Simulation summary

Ba3Ti3O6(BO3)2 (P-62m) by r2SCAN -> density 4.99 g/cm³, signed distance to the hull of all other phases (positive above) 14 meV atom⁻¹, cohesive energy 6.55 eV per atom
tetragonal Li$_{4}$AlB$_{8}$ (I4/mmm) by r2SCAN -> ΔE$_{f}$ 0.22 eV per atom